First-principles data

compound, symmetry, case, functional, remark, result
FeMn2PtNi4, Pmmm, -, optB86b-vdW, not the ground state, theoretical band-gap energy 0.00 eV
CeReIn5, #123, -, LDA, -, theoretical band-gap energy 0.00 eV
Mo2FeGaN, #123, -, LDA, -, magnetic moment 0.27 μ_B/atom
Ba2IrCuO6, #225, -, PET-OMat-S (machine-learned potential), -, elastic stiffness c11 102.0 GPa; elastic stiffness c12 113.5 GPa; elastic stiffness c44 66.99 GPa
GdOH, R-3m, "+3% biaxial strain in the (0001) plane, other dimensions held", r²SCAN, -, harmonic average of the effective mass of holes over crystal directions 0.831 m0; largest local spin magnetic moment μ_spin 6.754 μ_B; strain energy Es 18.96 meV per atom; mean biaxial stress (tension positive) 7.472 GPa
Fe2Rh5Cu, #139, -, MACE-MPA-0 (machine-learned potential), -, bulk elastic modulus 211 GPa
Cs2Na2HfS4, #21, -, MACE-MPA-0 (machine-learned potential), -, enthalpy of formation -1.36 eV atom⁻¹
Co2AsO6, #162, -, PET-OMat-S (machine-learned potential), -, frequency of the lowest Γ-point optical mode (negative values denote imaginary frequencies) 226.8 1/cm
Au2Cu, #63, "(001) biaxial strain, ε∥ = +2%, ε⊥ = 0", PET-MAD-S 1.6 (machine-learned potential), -, strain energy Es 10.25 meV per atom; mean biaxial stress (tension positive) 4.990 GPa
Ba5Ga5Sn, #187, "(0001) biaxial strain, ε∥ = +2.4%, ε⊥ = 0", PET-OMat-S (machine-learned potential), -, strain energy Es 6.793 meV per atom; mean biaxial stress (tension positive) 1.271 GPa
PdO2F5, #1, under 1.5 GPa pressure, rev-vdW-DF2, -, mean atomic volume 12.1 Å3/atom
CrPt, #51, (001) in-plane biaxial strain of -2%, GGA-PBEsol, -, magnetic moment 0.00 μ_B/atom
Sc2GeSe4, #1, "P1-type order, 61% pairs of dissimilar atoms", HSE, -, enthalpy of formation -1.40 eV atom⁻¹
Ca3TeO6, #148, -, HSE, -, mean atomic volume 13.3 Å3/atom
In3B3As4Sb2, #156, -, GGA-PBEsol, -, DOS within ~0.4 eV of EF 0.245 states/eV per atom
Sn2MgO3, Pmn21, -, r2SCAN+D3(BJ), -, theoretical band-gap energy 1.46 eV